Task: estimate the r2SCAN meta-GGA result for S at the Σ11 (113)[1-10] symmetric tilt grain boundary of fcc Cu (substituting for Cu 2.2 Å from the boundary plane, one solute atom per 0.85 nm²) (remark: this method missed its lab check).
Answer: ΔE_seg (bulk Cu substitutional reference, negative = exothermic segregation) -0.09 eV